DFT results

MACE-MPA-0 (machine-learned potential) run on C3Sn2 in I-4m2, tetragonal finished: E_f = 1.1 eV atom⁻¹
PET-OMat-S (machine-learned potential) run on ZrPtSi in F-43m finished: E_f = -1.0 eV atom⁻¹
rSCAN run on ordered Ta0.5Nb0.5C in Pmmn, orthorhombic (remark: doubtful: it includes the strain energy of another functional's geometry) finished: E_f = -0.7 eV atom⁻¹
vdW-DF-cx run on CaGeIr2Si in I4mm, tetragonal finished: E_f = -0.8 eV atom⁻¹
SevenNet-0+D3(BJ) (machine-learned potential) run on Cu4S6SiSn in Cm, monoclinic finished: E_f = -0.5 eV atom⁻¹
PET-OMat-S (machine-learned potential) run on AuHfIn in F-43m, cubic finished: E_f = -0.4 eV atom⁻¹
optB88-vdW run on AgCl4K3 in Cmmm, orthorhombic finished: E_f = -2.0 eV atom⁻¹
OFR2 run on Ba2AgCuAl6 in R-3m (remark: doubtful: it includes the strain energy of another functional's geometry) finished: E_f = -0.2 eV atom⁻¹